Computed values

When Si substituting for Al at the Σ3 (111)[1-10] symmetric tilt grain boundary in CsCl-type RuAl (1.62 solute atoms per nm²) is calculated with PBEsol (remark: not checked against measurements; the solute's site lies off the boundary plane), the segregation energy from the same sort of site in bulk RuAl (negative if bound) (most stable site) is 0.09 eV.